formula & system & functional & remark & result \\
\hline
freestanding HfO$_{2}$ membrane with (011) faces and 4 cation layers, derived from the polar oIII polymorph (Pca2_1) & polar direction c, 37 Å² surface cell with 1 H⁺ attached to the negative face and 1 OH⁻ to the positive face & one-shot HSE06 on r2SCAN+rVV10 orbitals and geometries & not checked against measurements; the bare film is only metastable & E$_{ads}$ per charge pair put on the faces of the bare film by taking up H$_{2}$O (negative if favourable) -3.217 eV \\
freestanding Hf$_{0.5}$Zr$_{0.5}$O$_{2}$ membrane with (001) faces and 4 cation layers, derived from the polar oIII polymorph (Pca2_1) & polar axis along c, alternating Hf and Zr planes, 2 H$_{2}$O adsorbed per 26 Å² surface cell on each side & HSE06 on r2SCAN+rVV10 geometries & the same calculation in r2SCAN+rVV10 missed its lab check; includes the effect of the field from its faces' net charge; it may have no barrier to the lower form; rough, as the bare film leaves this phase; only metastable & total-energy change on adsorption per H$_{2}$O added to the pristine slab (negative if stabilizing) -1.048 eV \\
substrate-free ZrO$_{2}$ film 6 cation layers thick, cut parallel to the (100) plane of the non-polar Pbcn crystal & planes indexed using lattice constants 5.0, 5.6, 5.2 Å, after adsorption of 2 H$_{2}$O on each face of the 29 Å² cell & one-shot HSE06 on r2SCAN+rVV10 orbitals and geometries & the same calculation in r2SCAN+rVV10 missed its lab check; the Pbcn crystal isn't quite a minimum; the bare film is only metastable & total-energy change on adsorption per H$_{2}$O added to the pristine slab (negative if stabilizing) -1.803 eV \\